AM05 run on ZrTiPd2Cu2In2 (P-4m2) finished: average DOS within approximately ±0.2 eV of the Fermi level = 0.461 states/eV per atom
N12 run on SbSO3F (P21/m) finished: E_f = -1.5 eV atom⁻¹